formula & symmetry & method & remark & result & experiment \\
\hline
KCaHgSb & P-43m & DFT-HSE06 & doubtful & average electron effective mass 1.13 mₑ & - \\
AgBiSiSe4 & No. 82 & DFT-PBEsol & doubtful & mean clamped-ion dielectric constant 10.87; orientationally averaged refractive index in the long-wavelength limit 3.296 & - \\
CsAg2AuS2 & No. 15 & DFT-r2SCAN & - & density 5.496 g/cm³; ⟨d_NN⟩ 2.578 Å; a-axis lattice constant 10.26 Å; cell parameter along the b axis 6.022 Å; lattice parameter c 11.93 Å; conventional unit-cell parameter β 91.14 deg & - \\
MnFePdNi & P2/m & SevenNet-0 (machine-learned potential) & not the ground state & G_H 45.45 GPa; Young's modulus E in the Hill approximation 124.4 GPa; Poisson's ratio (Voigt–Reuss–Hill average) 0.369; polycrystalline longitudinal elastic wave velocity v_l 4.987 km s⁻¹; polycrystalline shear wave velocity 2.272 km s⁻¹; Debye temperature from elastic constants 324.2 K & - \\
RbNaMoF6 & No. 149 & DFT-PBEsol & - & lowest zone-center optical phonon frequency (negative if imaginary) 56.73 cm-1 & - \\
ordered Cs0.5Na0.5Te0.5Se0.5 & No. 156 & DFT-HSE06 & doubtful: two programs disagree under PBEsol & hole effective mass (harmonic mean over directions) 1.540 mₑ & - \\
silica & No. 5 & WC & - & average electron effective mass 1.37 mₑ & SiO2 (amorphous): electron mass = 0.5 m_e (film, tunnelling effective mass, thermally grown thin oxide, Fowler-Nordheim tunnelling) \\
Sn3S4Te2 & No. 156 & SCAN+rVV10 & - & atomic volume 26.1 Å³/atom & - \\